[DFT (r2SCAN)] La3FeInS7 [#173], at a temperature of 300 K: phonon thermal conductivity along the a axis = 0.71 W/(m K), lattice contribution to the b-axis thermal conductivity = 0.71 W/(m K), κL along c = 1.1 W/(m K)
[DFT (r2SCAN)] MgP2O6 [C2/c], at 300 K: phonon thermal conductivity along the a axis = 2.0 W/(m K), lattice contribution to the b-axis thermal conductivity = 2.1 W/(m K), κL along c = 2.0 W/(m K)
[DFT (r2SCAN)] TiGeSi [#15], at a temperature of 600 K (remark: metallic, and in good metals electrons carry most of the heat; by r2SCAN, their part is 55 W/(m K) at 300 K; the lattice part leaves out scattering by electrons, so may be too high): phonon thermal conductivity along the a axis = 4.7 W/(m K), lattice contribution to the b-axis thermal conductivity = 4.1 W/(m K), κL along c = 6.8 W/(m K)
[DFT (r2SCAN)] Ca3IrO6 [P21/c], at 600 K: lattice thermal conductivity κL = 1.8 W/(m K), isotope-pure lattice thermal conductivity (LTC) = 1.8 W/(m K), lattice thermal conductivity of a polycrystal with 100 nm grains = 1.6 W/(m K), thermal diffusivity of the lattice = 0.58 mm²/s, volumetric heat capacity at constant volume = 3.04 MJ/(m³ K), mode-heat-capacity-weighted average anharmonic linewidth as a percentage of frequency = 7.8